DFT results

ZrAu2Al in P6_3/mmc was studied in EAM (force field), where its volume equals 20.2 Å³ per atom.

Within r2SCAN meta-GGA, TiWRu3Co3 in P-4m2 is found to have a lattice constant a of 3.706 Å and a lattice constant c of 7.385 Å.